Calculated properties

Ga2Al2P3N [P3m1] was studied in mBEEF, where its calculated band-gap energy equals 0.00 eV. Within DFT-PBEsol, KCuH2 [I-42d] is found to have a Debye temperature from elastic constants of 312.5 K. Hg3CdSe2Te2 [Pmm2] was studied in PET-OMat-S (machine-learned potential), where its lowest zone-centre optic mode frequency (negative when imaginary) equals 20.44 cm⁻¹, its direction-averaged lattice contribution to the thermal conductivity at 300 K equals 0.679 W/mK and its mean phonon thermal conductivity κ_ph at 300 K, excluding phonon-isotope scattering equals 0.680 W/mK. Within DFT-HSE06, ordered MgS0.2Te0.8 [R3m] (remark: doubtful: it includes the strain energy of another functional's geometry) is found to have an enthalpy of formation of -1.11 eV per atom. Within r²SCAN+rVV10+SOC, Cu2CdPbS2Se2 [C2] is found to have a volume of 23.3 Å3/atom. Within DFT-r2SCAN, BaAgSO [Pmmm] is found to have an electronic DOS in a window of about ±0.4 eV centered on the Fermi energy of 0.347 states/eV per atom and a highest Gamma-point phonon wavenumber of the calculated cell of 389.0 cm⁻¹. PdTe2 [P-3m1] was studied in rev-vdW-DF2 (remark: without LO-TO splitting), where its highest Γ-point phonon frequency equals 178 cm⁻¹. Within DFT-HSE06, PbGeCl2I2 [P-1] is found to have a calculated lowest direct bandgap of 3.165 eV. Within rVV10, HgSnSe2 [P4/mmm] (remark: without LO-TO splitting) is found to have a highest Γ-point phonon frequency of 121 cm⁻¹. Y2PtO2 [I4/mmm] was studied in SevenNet-l3i5 (machine-learned potential), where its lowest zone-centre optic mode frequency (negative when imaginary) equals 32.08 cm⁻¹. Within DFT-HSE06, Co8N [Fm-3m] (shear strain of +3% between the [001] and [110] directions) (remark: doubtful: the cells may be in different spin or electronic states, so their differences needn't come from the stated change) is found to have an electronic DOS in a window of about ±0.2 eV centered on the Fermi energy of 0.184 states/eV per atom, a near-E_F spin polarization of -1.07 %, a largest local magnetic moment (spin contribution) of 2.130 μB, an E(ε) − E(0) of -59.72 meV/atom and a shear stress of 3.010 GPa. Within DFT-PBEsol, TaVPt6 [Cmmm] is found to have an electronic DOS in a window of about ±0.2 eV centered on the Fermi energy of 0.617 states/eV per atom, a near-E_F spin polarization of 17.66 % and a largest local magnetic moment (spin contribution) of 0.695 μB. ordered In0.75Ga0.25Bi [I-42m] was studied in DFT (LDA), where its enthalpy of formation equals 0.03 eV per atom. Within DFT-HSE06, Cs2MnI5Br [I4mm] is found to have a volume of 43.1 Å3/atom. In the lab, SbSBr (SbSI type, Pnma) at ambient pressure shows a band gap of 2.22 eV. Within rVV10, SbSBr [C2/m] (external pressure of 2 GPa) is found to have a calculated band-gap energy of 1.06 eV. Ba2RhCu2 [R-3m] was studied in DFT-PBEsol, where its lowest zone-centre optic mode frequency (negative when imaginary) equals 25.32 cm⁻¹. Within DFT-PBEsol, Cd4BeTe5 [R3m] (remark: without LO-TO splitting) is found to have a highest Γ-point phonon frequency of 461 cm⁻¹. Within DFT-PBEsol, BaMg2O3 [Immm] (remark: without LO-TO splitting) is found to have a highest Γ-point phonon frequency of 518 cm⁻¹. RbCaSbCl6 [P312] was studied in PET-OMAD-S+D3(BJ) (machine-learned potential) (remark: doubtful: it relaxed to a cell whose proportions differ from the given one's by over 8%; without LO-TO splitting), where its highest Γ-point phonon frequency equals 260 cm⁻¹. Within DFT-PBEsol, Ba2MgO3 [Immm] is found to have a CBM effective mass of 0.51 mₑ. Within DFT-PBEsol, Ba2LaAsO6 [C2/m] is found to have a static dielectric constant ε_0 of 25.9. La2CuAl [Pmm2] was studied in DFT-PBEsol, where its ν_VRH equals 0.278, its speed of sound (longitudinal, polycrystalline) equals 3.680 km s⁻¹, its transverse acoustic velocity v_T in polycrystalline form equals 2.039 km s⁻¹ and its Debye temperature from elastic constants equals 235.7 K. Within DFT-HSE06, AgSbSe3 [Cmcm] is found to have a calculated band-gap energy of 0.00 eV. Within vdW-DF3-opt2, ZrTaSeTe3 [P3m1] ((0001) biaxial strain, ε = +0.5%) is found to have an electronic DOS in a window of about ±0.2 eV centered on the Fermi energy of 0.531 states/eV per atom, an E(ε) − E(0) of 0.312 meV/atom and an average in-plane normal stress (+ tensile, − compressive) of 0.492 GPa.